hybrid DFT (HSE06) run on non-crystalline SiO2 layer over a non-crystalline InGaZnO4 underlayer, Zn atom (bonded to 4 O at 1.92 to 2.19 Å; 3.3 Å from the defect's centre; 6.2 Å into the amorphous InGaZnO4 from the interface) at an O vacancy with added 2 H (charge +4; 6.0 Å into the amorphous InGaZnO4 from the interface) in a stack (remark: one small model of the interface; includes a wider rearrangement of the stack; an unsure alignment; the passivant doesn't stay bonded at the defect) finished: net charge on Zn from ground-state IAO population analysis = 1.51 e
hybrid DFT (HSE06) run on non-crystalline HfO2 layer over a non-crystalline InGaZn4O7 underlayer, Zn atom (bonded to 4 O at 1.86 to 2.18 Å; 2.7 Å from the defect's centre; 2.6 Å into the amorphous InGaZn4O7 from the interface) at an O vacancy (charge +2; 2.7 Å into the amorphous InGaZn4O7 from the interface) in a stack (remark: one small model of the interface; includes a wider rearrangement of the stack) finished: net charge on Zn from ground-state IAO population analysis = 1.48 e